Calculated properties

YAl3B2 (space group P6/mmm) by DFT (PBEsol) -> density ρ 3.86 g/cm3, DOS at EF 0.39 per eV per atom
MoZn9 (space group R-3m) by DFT (PBEsol) -> density ρ 7.78 g/cm3, DOS at EF 0.21 per eV per atom
Cs4PdGa5 (space group I4mm) by DFT (r2SCAN) -> density ρ 5.12 g/cm3, decomposition energy (negative if stable) 120 meV atom⁻¹, cohesion energy 2.27 eV/atom, DOS at EF 0.58 per eV per atom
CaH (space group P4/nmm) by vdW-DF3-opt2 -> density ρ 1.68 g/cm3, decomposition energy (negative if stable) 29 meV atom⁻¹, DOS at EF 0.51 per eV per atom
SrHg(SCN)4 (space group I222) by DFT (r2SCAN) -> density ρ 2.82 g/cm3, decomposition energy (negative if stable) 273 meV atom⁻¹, cohesion energy 4.67 eV/atom
Ba2SbI (space group P6_3/mmc) by r2SCAN+rVV10 -> density ρ 4.76 g/cm3, cohesion energy 3.83 eV/atom
LuScNi3B6 (space group Amm2) by DFT (r2SCAN) -> density ρ 7.09 g/cm3, decomposition energy (negative if stable) 6 meV atom⁻¹, cohesion energy 6.03 eV/atom, DOS at EF 0.40 per eV per atom
ThC4 (space group P-3m1) by DFT (r2SCAN) -> density ρ 6.74 g/cm3, decomposition energy (negative if stable) 159 meV atom⁻¹, cohesion energy 7.36 eV/atom, DOS at EF 0.20 per eV per atom
AgHg3Te3I (space group Amm2) by DFT (r2SCAN) -> density ρ 7.08 g/cm3, decomposition energy (negative if stable) 14 meV atom⁻¹, cohesion energy 1.76 eV/atom, DOS at EF 0.00 per eV per atom
Rb2K2BeAs2 (space group R-3m) by DFT (r2SCAN) -> density ρ 2.64 g/cm3, decomposition energy (negative if stable) 1 meV atom⁻¹, cohesion energy 2.37 eV/atom
BaCuInSe3 (space group Cmcm) by DFT (r2SCAN) -> density ρ 6.10 g/cm3, decomposition energy (negative if stable) 65 meV atom⁻¹, cohesion energy 3.77 eV/atom
La2SbBr2 (space group P-3m1) by r2SCAN+rVV10 -> density ρ 5.36 g/cm3, decomposition energy (negative if stable) 11 meV atom⁻¹, cohesion energy 4.71 eV/atom, DOS at EF 0.38 per eV per atom
LaB2C6 (space group Cmmm) by DFT (r2SCAN) -> density ρ 3.53 g/cm3, decomposition energy (negative if stable) 77 meV atom⁻¹, cohesion energy 7.10 eV/atom, DOS at EF 0.25 per eV per atom
RbH (space group Pm-3m) by r2SCAN+rVV10 -> density ρ 3.26 g/cm3, decomposition energy (negative if stable) 20 meV atom⁻¹, cohesion energy 1.84 eV/atom; vs measured: RbH (Fm-3m): cohesive energy 82.8 kcal/mol, or 1.8 eV per atom (298 K); RbH (rock salt, Fm-3m): density 2.6 g/cm³ (direct determination)
LiWO3 (space group R3c) by DFT (r2SCAN) -> density ρ 7.64 g/cm3, decomposition energy (negative if stable) 46 meV atom⁻¹, cohesion energy 5.89 eV/atom, DOS at EF 0.27 per eV per atom
LiUSiO5 (space group Aem2) by DFT (r2SCAN) -> density ρ 5.64 g/cm3, decomposition energy (negative if stable) 60 meV atom⁻¹, cohesion energy 6.31 eV/atom
LaLuZn2 (space group Fm-3m) by DFT (r2SCAN) -> density ρ 7.75 g/cm3, decomposition energy (negative if stable) 42 meV atom⁻¹, cohesion energy 3.11 eV/atom, DOS at EF 1.14 per eV per atom
LiMg3S3Cl (space group P4/mmm) by DFT (r2SCAN) -> density ρ 2.51 g/cm3, decomposition energy (negative if stable) 23 meV atom⁻¹
KLiSe (space group P4/nmm) by DFT (r2SCAN) -> density ρ 2.84 g/cm3, decomposition energy (negative if stable) -48 meV atom⁻¹, cohesion energy 3.06 eV/atom
tetragonal SiS2 by DFT (r2SCAN) -> density ρ 2.28 g/cm3, decomposition energy (negative if stable) 22 meV atom⁻¹, cohesion energy 4.26 eV/atom; vs measured: SiS2 (Ibam): density 2 g/cm³, cohesive energy 4.21 eV per atom (heats of formation)
CaAuP (space group P63/mmc) by DFT (r2SCAN) -> density ρ 7.11 g/cm3, DOS at EF 0.04 per eV per atom
Li3CuTiSe4 (space group P-42m) by r2SCAN+rVV10 -> density ρ 3.71 g/cm3, decomposition energy (negative if stable) 43 meV atom⁻¹, cohesion energy 3.89 eV/atom
YSe2 (space group P4/nmm) by r2SCAN+rVV10 -> density ρ 6.03 g/cm3, decomposition energy (negative if stable) 29 meV atom⁻¹, cohesion energy 5.08 eV/atom, DOS at EF 0.13 per eV per atom
IrB (space group P63/mmc) by DFT (r2SCAN) -> density ρ 16.18 g/cm3, cohesion energy 6.88 eV/atom, DOS at EF 0.14 per eV per atom
MgTlAs (space group R-3m) by r2SCAN+rVV10 -> density ρ 6.38 g/cm3, decomposition energy (negative if stable) 8 meV atom⁻¹, cohesion energy 2.85 eV/atom, DOS at EF 0.055 per eV per atom
SbAsO4 (space group C2/c) by r2SCAN+D4 -> density ρ 5.84 g/cm3
K6Li8Sb3 (space group P-3m1) by DFT (r2SCAN) -> density ρ 1.74 g/cm3, decomposition energy (negative if stable) 26 meV atom⁻¹, cohesion energy 1.98 eV/atom
GeF2 (space group P212121) by DFT (r2SCAN) -> density ρ 3.75 g/cm3, decomposition energy (negative if stable) 12 meV atom⁻¹, cohesion energy 4.05 eV/atom; vs measured: density 3.64 g/cm³ (orthorhombic, 298 K), cohesive energy 4.19 eV per atom (heats of formation)
Hg2MoO4·H2O (space group P1) by r2SCAN+rVV10 -> density ρ 6.63 g/cm3, decomposition energy (negative if stable) 44 meV atom⁻¹, cohesion energy 3.90 eV/atom
Be7Al2S10 (space group C2) by DFT (r2SCAN) -> density ρ 2.38 g/cm3, decomposition energy (negative if stable) 32 meV atom⁻¹, cohesion energy 4.53 eV/atom
AuSb6 (space group R-3) by DFT (r2SCAN) -> density ρ 8.09 g/cm3, decomposition energy (negative if stable) 53 meV atom⁻¹, cohesion energy 2.64 eV/atom, DOS at EF 0.48 per eV per atom
Sc4Ru3Cl2 (space group I4/mmm) by r2SCAN+rVV10 -> density ρ 5.78 g/cm3, decomposition energy (negative if stable) 70 meV atom⁻¹, cohesion energy 5.47 eV/atom, DOS at EF 0.30 per eV per atom